DFT results

When a neutral Se antisite on the S site (Se_S) (next to 2 Ta and 1 W) in WTa3S6Se2 (Imm2) (24-atom cell) is calculated with r²SCAN+D3(BJ), the electronic DOS in a window of about ±0.4 eV centered on the Fermi energy is 0.473 states/eV per atom.

When a neutral Co vacancy in AgCo2GaF8 (Cmmm) (24-atom cell) is calculated with r2SCAN (remark: not the ground state), the total spin magnetic moment of the cell is 11 μ_B and the maximum spin magnetic moment on a single atom is 3.052 μ_B.

When a neutral S vacancy (V_S) (site 3 of 4) in Zn3CdS4 (Cm) (32-atom cell, from the pure elements) is calculated with LDA, the energy of formation is 4.34 eV.

When Cd3Be2SSe4 (Imm2) is calculated with PET-OMat-S (machine-learned potential), the atomic volume is 23.5 Å^3/atom.